formula; space group; case; method; result
InMgY; P31m, no. 157; substitutional Al impurity at the Mg site, 1 in every 9 substituted; PBEsol; "a-axis length 7.420 Å; cell parameter along the c axis 4.605 Å; doped-site bond distance d_avg, averaged over the 12 nearest neighbours 3.228 Å; per-atom volume change ΔV/V0 -0.941 %"
aluminium oxide (Al₂O₃); Pm, no. 6; -; r2SCAN; "a-axis length 7.202 Å; cell length b 3.043 Å; cell parameter along the c axis 7.586 Å"